According to PBEsol on HSE06 geometries, the Mg_In-N_O associate in cubic In2O3 (charge +2, spin 1, on the In site with 6 O at a mean 2.19 Å, about C1 symmetry, nucleus: In with 5 O at 2.10 to 2.18 Å and 1 N at 2.51 Å, 2.51 Å from the atom with the most spin) has a NQCC of ¹¹⁵In of 184 MHz and a site spin magnetisation (Voronoi-cell integration) of 0.024 electrons.